Within r2SCAN+rVV10, the reaction Ru(tmm)(CO)3 → Ru(tmm)(CO)2* + CO* (Ru(tmm)(CO)3 = tricarbonyl(trimethylenemethane)ruthenium) on clean Ir(111) (surface cell area 1.02 nm²) is found to have a Bader charge of the reacting Ir atom at the transition state of 0.04 e, a Bader charge of the reacting Ru atom at the transition state of 0.72 e and a Bader charge of the reacting C atom at the transition state of 0.92 e.